Calculations on the (010) surface of Ti2TaO2N (C2/m) with r2SCAN yield a surface energy per unit area of 1.23 J/m^2.

Calculations on monoclinic Gd2MoO6 with r²SCAN+rVV10 yield a mean atomic volume of 13.1 Å³ per atom.

With r2SCAN, we obtain for Mn2Fe3Ga3 intermetallic (Pmmm, orthorhombic) a magnetic moment of 1.69 μB per atom.

Calculations on the scandium hafnium gallium carbide Sc2Hf2GaC3 (R-3m, rhombohedral) with r2SCAN yield a surface energy weighted by Wulff facet area fractions of 1.46 J/m^2, a Wulff shape flatness of 1.15, a particle elongation (Gibbs–Wulff construction) of 1, an ECS sphericity of 0.87 and an E_f of a 5 nm nanoparticle of -0.672 eV atom⁻¹.

Calculations on the thallium neptunium oxide Tl2NpO4 (I4/mmm, tetragonal) with r2SCAN yield a calculated E_g of 1.55 eV.

With r2SCAN, we obtain for Ta4SiB5 (Cmcm) a magnetic moment of 0.00 μB per atom.

Calculations on the hafnium titanium oxide HfTi2O6 (C2/m, monoclinic) with r²SCAN+rVV10 yield a formation energy per atom of -3.48 eV atom⁻¹.

With r²SCAN+rVV10, we obtain for a (311)-oriented spinel MgIn2Se4 surface a surface energy per unit area of 0.60 J/m^2.

With r²SCAN+rVV10, we obtain for As2Se3 (P21/m, monoclinic) a ρ of 5.37 g cm⁻³, an E_hull (compound itself excluded from the hull) of 29 meV per atom and a cohesive energy of the solid of 2.95 eV atom⁻¹. Experimentally, As2Se3 (amorphous, glass) has a density of 4.69 g/cm³. Experimentally, As2Se3 (phase not stated) has a cohesive energy of 2.93 eV per atom (heats of formation).

Calculations on Ba2Sr2Hf3Nb4O15 (P4/mmm) with r2SCAN yield a γ (most stable face and termination) of 1.06 J/m^2 and a work function of the most stable termination of the lowest-energy surface of 1.13 eV.

With r²SCAN+rVV10, we obtain for a neutral S-site vacancy in Ba7PoS6 (R-3, rhombohedral) a ΔM_tot per vacancy of 1 μB.

Calculations on MnFeCo2 (P4/mmm) with r2SCAN yield a shear modulus μ of 124 GPa and an E of 310 GPa.